Simulation summary

Si diffusion in Rh (bulk) by r2SCAN (remark: this method missed its lab check) → activation energy including any defect formation 2.86 eV